DFT results

Q: What does GGA-PBEsol give for the (010) surface of NiZnS4 [P21/c] (5.7 Å film)?
A: The surface energy is 0.33 J/m2.

Q: What does optB86b-vdW give for substitutional S on the Se site in WVSe2Te2 [P-6m2] (1 in 8) (remark: doubtful: it includes the strain energy of another functional's geometry)?
A: The substitution energy E_sub is -0.52 eV.

Task: estimate the r²SCAN+D3(BJ) result for Bi substituting for Se (next to 1 Sn and 2 Ti) in TiSnSe4 [P2/m] (1 in 16).
Answer: cell length a 6.305 angstrom, lattice parameter b 3.783 angstrom, c-axis lattice parameter 6.601 angstrom, mean distance between the dopant and its 3 nearest neighbours 2.857 angstrom and atomic volume change ΔΩ/Ω_0 7.320 %

Q: What does r²SCAN give for the (100) SnPb2Se2Te surface [Immm] (4.3 Å film)?
A: The calculated smallest direct gap is 0.804 eV.

Task: estimate the LAK result for TiW2NiGe8 [Pm].
Answer: near-Fermi-level density of states (DOS, window half-width ≈ 0.4 eV) 0.301 states/eV per atom

Task: estimate the PBEsol+D3 result for the (001) pyrite-type germanium(IV) oxide surface (9.5 Å film).
Answer: E_vac − E_CBM 5.61 eV

Task: estimate the GGA-PBEsol result for substitutional Al on the Si site (next to 2 Ge and 6 Pt) in ordered PtGe0.5Si0.5 [Pm] (25% Al).
Answer: near-Fermi-level density of states (DOS, window half-width ≈ 0.4 eV) 0.246 states/eV per atom

Task: estimate the MACE-MPA-0 (machine-learned potential) result for TiBiRu2O6 [R3].
Answer: atomic volume 11.8 Å^3/atom